Relaxed structures from a DFT study of AsH3 adsorbed on bare Cu(100)

They can include metastable forms and reference structures, such as a clean host or a free molecule. Learned potentials proposed many of the starting structures, and made any amorphous part.

A slab (AsCu64H3), relaxed in r2SCAN+rVV10 with the first 32 atoms held:
68
Lattice="10.07 0 0 0 10.07 0 0 0 22" pbc="T T F"
Cu 1.259 1.259 5
Cu 3.776 1.259 5
Cu 6.294 1.259 5
Cu 8.811 1.259 5
Cu 1.259 3.776 5
Cu 3.776 3.776 5
Cu 6.294 3.776 5
Cu 8.811 3.776 5
Cu 1.259 6.294 5
Cu 3.776 6.294 5
Cu 6.294 6.294 5
Cu 8.811 6.294 5
Cu 1.259 8.811 5
Cu 3.776 8.811 5
Cu 6.294 8.811 5
Cu 8.811 8.811 5
Cu 0 0 6.78
Cu 2.518 0 6.78
Cu 5.035 0 6.78
Cu 7.553 0 6.78
Cu 0 2.518 6.78
Cu 2.518 2.518 6.78
Cu 5.035 2.518 6.78
Cu 7.553 2.518 6.78
Cu 0 5.035 6.78
Cu 2.518 5.035 6.78
Cu 5.035 5.035 6.78
Cu 7.553 5.035 6.78
Cu 0 7.553 6.78
Cu 2.518 7.553 6.78
Cu 5.035 7.553 6.78
Cu 7.553 7.553 6.78
Cu 1.256 1.262 8.572
Cu 3.774 1.258 8.57
Cu 6.296 1.258 8.571
Cu 8.814 1.262 8.572
Cu 1.256 3.774 8.572
Cu 3.774 3.777 8.571
Cu 6.296 3.778 8.571
Cu 8.814 3.774 8.572
Cu 1.26 6.292 8.571
Cu 3.787 6.305 8.587
Cu 6.283 6.305 8.588
Cu 8.811 6.292 8.57
Cu 1.26 8.814 8.571
Cu 3.787 8.801 8.588
Cu 6.283 8.8 8.589
Cu 8.81 8.814 8.571
Cu 2.517 0.002 10.302
Cu 5.034 0.026 10.308
Cu 7.554 0.002 10.301
Cu 0 2.518 10.314
Cu 2.52 2.518 10.309
Cu 5.035 2.518 10.309
Cu 7.551 2.518 10.309
Cu 0.001 5.037 10.309
Cu 2.517 5.034 10.303
Cu 5.034 5.01 10.308
Cu 7.554 5.034 10.302
Cu 0 7.553 10.309
Cu 2.492 7.552 10.308
Cu 7.578 7.552 10.308
Cu 0.001 10.068 10.309
Cu 5.035 7.552 10.414
As 4.991 7.529 12.781
H 5.393 6.288 13.544
H 3.696 7.768 13.522
H 5.826 8.499 13.583

A slab (AsCu64H3), relaxed in rev-vdW-DF2 with the first 32 atoms held:
68
Lattice="10.204 0 0 0 10.204 0 0 0 22.2926" pbc="T T F"
Cu 1.276 1.276 5.067
Cu 3.826 1.276 5.067
Cu 6.378 1.276 5.067
Cu 8.928 1.276 5.067
Cu 1.276 3.826 5.067
Cu 3.826 3.826 5.067
Cu 6.378 3.826 5.067
Cu 8.928 3.826 5.067
Cu 1.276 6.378 5.067
Cu 3.826 6.378 5.067
Cu 6.378 6.378 5.067
Cu 8.928 6.378 5.067
Cu 1.276 8.928 5.067
Cu 3.826 8.928 5.067
Cu 6.378 8.928 5.067
Cu 8.928 8.928 5.067
Cu 0 0 6.87
Cu 2.551 0 6.87
Cu 5.102 0 6.87
Cu 7.653 0 6.87
Cu 0 2.551 6.87
Cu 2.551 2.551 6.87
Cu 5.102 2.551 6.87
Cu 7.653 2.551 6.87
Cu 0 5.102 6.87
Cu 2.551 5.102 6.87
Cu 5.102 5.102 6.87
Cu 7.653 5.102 6.87
Cu 0 7.653 6.87
Cu 2.551 7.653 6.87
Cu 5.102 7.653 6.87
Cu 7.653 7.653 6.87
Cu 1.273 1.278 8.682
Cu 3.824 1.276 8.679
Cu 6.381 1.275 8.679
Cu 8.931 1.278 8.682
Cu 1.273 3.824 8.682
Cu 3.824 3.827 8.68
Cu 6.381 3.828 8.68
Cu 8.931 3.824 8.682
Cu 1.276 6.375 8.679
Cu 3.838 6.389 8.698
Cu 6.367 6.389 8.698
Cu 8.929 6.375 8.679
Cu 1.276 8.932 8.68
Cu 3.838 8.917 8.698
Cu 6.366 8.917 8.699
Cu 8.928 8.932 8.68
Cu 2.551 0.001 10.437
Cu 5.101 0.027 10.438
Cu 7.654 0.001 10.435
Cu 0 2.551 10.448
Cu 2.553 2.551 10.443
Cu 5.102 2.551 10.442
Cu 7.652 2.551 10.443
Cu 0.001 5.104 10.443
Cu 2.551 5.102 10.438
Cu 5.101 5.076 10.437
Cu 7.654 5.102 10.436
Cu 0.001 7.653 10.442
Cu 2.525 7.652 10.437
Cu 7.68 7.652 10.438
Cu 0.001 10.203 10.443
Cu 5.103 7.653 10.548
As 5.103 7.652 12.959
H 5.521 6.408 13.74
H 3.814 7.904 13.738
H 5.963 8.635 13.75

A slab (AsCu64H3), relaxed in vdW-DF2 with the first 32 atoms held:
68
Lattice="10.6168 0 0 0 10.6168 0 0 0 23.1946" pbc="T T F"
Cu 1.327 1.327 5.271
Cu 3.981 1.327 5.271
Cu 6.636 1.327 5.271
Cu 9.289 1.327 5.271
Cu 1.327 3.981 5.271
Cu 3.981 3.981 5.271
Cu 6.636 3.981 5.271
Cu 9.289 3.981 5.271
Cu 1.327 6.636 5.271
Cu 3.981 6.636 5.271
Cu 6.636 6.636 5.271
Cu 9.289 6.636 5.271
Cu 1.327 9.289 5.271
Cu 3.981 9.289 5.271
Cu 6.636 9.289 5.271
Cu 9.289 9.289 5.271
Cu 0 0 7.148
Cu 2.655 0 7.148
Cu 5.308 0 7.148
Cu 7.963 0 7.148
Cu 0 2.655 7.148
Cu 2.655 2.655 7.148
Cu 5.308 2.655 7.148
Cu 7.963 2.655 7.148
Cu 0 5.308 7.148
Cu 2.655 5.308 7.148
Cu 5.308 5.308 7.148
Cu 7.963 5.308 7.148
Cu 0 7.963 7.148
Cu 2.655 7.963 7.148
Cu 5.308 7.963 7.148
Cu 7.963 7.963 7.148
Cu 1.324 1.33 9.03
Cu 3.976 1.328 9.023
Cu 6.641 1.327 9.024
Cu 9.293 1.33 9.03
Cu 1.324 3.978 9.03
Cu 3.976 3.981 9.024
Cu 6.641 3.981 9.024
Cu 9.293 3.978 9.03
Cu 1.327 6.63 9.023
Cu 9.29 6.63 9.024
Cu 1.327 9.295 9.024
Cu 9.29 9.295 9.024
Cu 3.998 6.652 9.055
Cu 6.62 6.652 9.056
Cu 3.998 9.274 9.056
Cu 6.62 9.274 9.056
Cu 2.653 0.001 10.846
Cu 5.307 0.039 10.839
Cu 7.965 0.002 10.844
Cu 2.653 5.308 10.846
Cu 5.307 5.27 10.838
Cu 7.964 5.307 10.845
Cu 2.616 7.962 10.837
Cu 8.002 7.962 10.84
Cu 0.001 -0.001 10.852
Cu 0 2.654 10.858
Cu 2.655 2.654 10.852
Cu 5.309 2.654 10.851
Cu 7.962 2.654 10.852
Cu 0 5.31 10.852
Cu 0 7.963 10.851
Cu 5.309 7.963 10.982
As 5.31 7.96 13.571
H 5.889 6.786 14.37
H 4.001 8.04 14.365
H 6.031 9.048 14.376

A slab (AsCu64H3), relaxed in RPBE with the first 32 atoms held:
68
Lattice="10.3882 0 0 0 10.3882 0 0 0 22.6952" pbc="T T F"
Cu 1.299 1.299 5.158
Cu 3.895 1.299 5.158
Cu 6.493 1.299 5.158
Cu 9.089 1.299 5.158
Cu 1.299 3.895 5.158
Cu 3.895 3.895 5.158
Cu 6.493 3.895 5.158
Cu 9.089 3.895 5.158
Cu 1.299 6.493 5.158
Cu 3.895 6.493 5.158
Cu 6.493 6.493 5.158
Cu 9.089 6.493 5.158
Cu 1.299 9.089 5.158
Cu 3.895 9.089 5.158
Cu 6.493 9.089 5.158
Cu 9.089 9.089 5.158
Cu 0 0 6.994
Cu 2.598 0 6.994
Cu 5.194 0 6.994
Cu 7.792 0 6.994
Cu 0 2.598 6.994
Cu 2.598 2.598 6.994
Cu 5.194 2.598 6.994
Cu 7.792 2.598 6.994
Cu 0 5.194 6.994
Cu 2.598 5.194 6.994
Cu 5.194 5.194 6.994
Cu 7.792 5.194 6.994
Cu 0 7.792 6.994
Cu 2.598 7.792 6.994
Cu 5.194 7.792 6.994
Cu 7.792 7.792 6.994
Cu 1.296 1.301 8.837
Cu 3.893 1.298 8.833
Cu 6.496 1.298 8.833
Cu 9.093 1.301 8.837
Cu 1.296 3.893 8.837
Cu 3.893 3.897 8.834
Cu 6.496 3.897 8.834
Cu 9.093 3.893 8.838
Cu 1.3 6.49 8.833
Cu 9.089 6.49 8.833
Cu 1.3 9.093 8.834
Cu 9.089 9.093 8.834
Cu 3.911 6.508 8.86
Cu 6.477 6.509 8.86
Cu 3.912 9.074 8.86
Cu 6.477 9.074 8.861
Cu 2.597 0.001 10.611
Cu 5.193 0.029 10.613
Cu 7.793 0.002 10.609
Cu 0 2.597 10.623
Cu 2.599 2.598 10.617
Cu 5.194 2.597 10.615
Cu 7.789 2.598 10.617
Cu 0.001 5.197 10.617
Cu 2.597 5.194 10.611
Cu 5.193 5.166 10.612
Cu 7.793 5.194 10.61
Cu 0.001 7.791 10.615
Cu 2.569 7.79 10.612
Cu 7.82 7.791 10.613
Cu 0.001 10.387 10.617
Cu 5.195 7.791 10.772
As 5.188 7.787 13.255
H 5.609 6.55 14.05
H 3.9 8.029 14.043
H 6.035 8.77 14.063
